Within MACE-MPA-0 (machine-learned potential), Ni$_{7}$Zn (Fm$\bar{3}$m) is found to have an incompressibility of 189 GPa. Rb$_{2}$ZnHgF$_{6}$ (Fm$\bar{3}$m) was studied in QSGW, where its calculated direct gap E$_{g}$,dir equals 6.665 eV. Within HSE06, Pb$_{2}$Li$_{2}$STeF$_{2}$ (P4mm) (in the unit cell of Ba$_{2}$Li$_{2}$STeF$_{2}$) is found to have a calculated VBM–CBM gap of 1.5 eV. MgSb$_{4}$Te$_{7}$ (P$\bar{3}$m1) was studied in TPSS, where its calculated VBM–CBM gap equals 0.3 eV. Ga5Al3AsSb7 (Pmm2) was studied in PET-OMAD-S (machine-learned potential), where its lowest optical phonon frequency at Γ (imaginary shown as negative) equals 42.76 cm⁻¹. Within HSE06, Ti$_{2}$Ni$_{4}$AlGa (P4/mmm) (remark: doubtful: it relaxed to a cell whose proportions differ from the given one's by over 8%) is found to have a lowest optical phonon frequency at Γ (imaginary shown as negative) of 79.15 cm⁻¹. Within r²SCAN, USn (R$\bar{3}$m) (uniaxial strain ε = +0.8% along [0001]) is found to have a DOS near E$_{F}$ (about ±0.2 eV) of 1.283 states/eV per atom, an avg. Fermi velocity v$_{F}$ of 3.263 10⁵ m/s, a spin polarization near the Fermi level of 63.75 %, a largest atomic spin magnetic moment of 2.040 μB, an E$_{strain}$ of 0.862 meV per atom and a tension-positive uniaxial stress of 1.407 GPa. hexagonal La2O3 (P-3m1) (+1% biaxial strain in the (11-20) plane) was studied in LDA, where its calculated direct gap E$_{g}$,dir equals 3.837 eV. Measurements on La2O3 (C-form, Ia-3) find an optical gap of 5.6 eV (film, onset of strong absorption, UV absorption edge). HfSe$_{3}$ (hafnium triselenide) (Cmcm) (pressurized to 1 GPa) was studied in r2SCAN+D3(BJ), where its calculated direct gap E$_{g}$,dir equals 0.641 eV. Rb2PdPtO4 (No. 1) was studied in PBEsol (remark: doubtful: it relaxed to a cell whose proportions differ from the given one's by over 8%), where its formation energy equals -1.0 eV per atom. Within LDA, CrSe (chromium(II) selenide) (I$\bar{4}$m2) is found to have a net spin moment of 0.0 μB per atom. Within HSEsol, HfFe$_{2}$ (Fd$\bar{3}$m) (parallel (FM) spin order) is found to have a largest atomic spin magnetic moment of 2.704 μB. Within PBEsol, AgAlTe2 (Amm2) is found to have a DOS near E$_{F}$ (about ±0.4 eV) of 0.187 states/eV per atom. CrTa$_{4}$NbGe$_{6}$ (P2/m) was studied in PET-OMat-S (machine-learned potential), where its incompressibility equals 109 GPa. Within HSE06, Hf$_{3}$Ge$_{2}$ (P4/mbm) (-2.4% (001) biaxial strain) is found to have a DOS near E$_{F}$ (about ±0.2 eV) of 0.456 states/eV per atom, an E$_{strain}$ of 21.99 meV per atom and a direction-averaged in-plane stress σ$_{ip}$ (positive for tension) of -7.922 GPa. WCr$_{3}$P$_{6}$Sb$_{2}$ (Cm) was studied in SevenNet-l3i5 (machine-learned potential), where its formation energy equals -0.2 eV per atom.